DFT results

* Pd(001)/WO₃(001) stack: r2SCAN+rVV10 spacing 1.65 Å
* Mo(110)/Li₃PO₄(010) stack: r2SCAN+rVV10 spacing 2.45 Å